{"compound": "hydroxylated (-111) surface of monoclinic HfO2 with 2.3 terminal and 2.3 bridging OH groups per nm²", "system": "C atom (in C10H14IrO4; bonded to O and 2 C; one of 4 alike) of the adsorbed product of the step O-H* + Ir(acac)3 → O-Ir(acac)2* + Hacac, coverage = 0.76/nm2", "method": "r2SCAN on r2SCAN+rVV10 geometries", "remark": "the product may have lower forms; less sure, as electrons probably drifted into a level that the hole pulls down", "Bader atomic charge q(C) in the core-hole final state, hole charge counted [e]": -0.39, "ΔN_Bader of the adsorbate (core-hole state minus ground state, overestimates charge transfer)": 0.21}
{"compound": "bare h-La2O3(0001)", "system": "C atom (bonded to O and Mo, and to O of the surface) of intact adsorbed Mo(CO)6, coverage = 0.83/nm2", "method": "r2SCAN on r2SCAN+rVV10 geometries", "remark": "a bond of the surface opens; a little less sure, as it converged slowly", "Bader atomic charge q(C) in the core-hole final state, hole charge counted [e]": 0.37, "ΔN_Bader of the adsorbate (core-hole state minus ground state, overestimates charge transfer)": 0.83}
{"compound": "β-Si3N4(0001) with 6.0 NH2 and 6.0 NH per nm²", "system": "C atom (in a molecule with no bond to the surface; bonded to O and Co; one of 6 alike) of intact adsorbed dicobalt hexacarbonyl tert-butylacetylene, coverage 0.67 per nm²", "method": "r2SCAN on r2SCAN+rVV10 geometries", "remark": "less sure, as electrons probably drifted into a level that the hole pulls down", "Bader atomic charge q(C) in the core-hole final state, hole charge counted [e]": 0.46, "ΔN_Bader of the adsorbate (core-hole state minus ground state, overestimates charge transfer)": 0.07}
{"compound": "hydroxyl-terminated alpha-Al2O3(0001) with 5.1 terminal and 5.1 bridging OH groups per square nanometer", "system": "C atom (bonded to O and 2 C; one of 2 alike) of intact adsorbed acetylacetone (enol), coverage = 0.73/nm2", "method": "r2SCAN on r2SCAN+rVV10 geometries", "remark": "a bond of the surface opens; less sure, as electrons probably drifted into a level that the hole pulls down", "Bader atomic charge q(C) in the core-hole final state, hole charge counted [e]": -0.43, "ΔN_Bader of the adsorbate (core-hole state minus ground state, overestimates charge transfer)": 0.18}